First-principles data

formula  system  theory  remark  polarization switching barrier [meV per formula unit]  end-point energy difference of the switching path (final minus initial) at fixed dopant arrangement [meV per formula unit]  spontaneous polarization Ps (half the switched charge along c) [μC/cm2]
wurtzite ZnO with Li on 8.33% of the cation sites and Ga on 8.33% of the cation sites  stress-free, one quasi-random Zn40Li4Ga4O48 cell, uniform polarization reversal through the layered hexagonal structure  LDA  not checked against measurements  82.7  0.3  87.5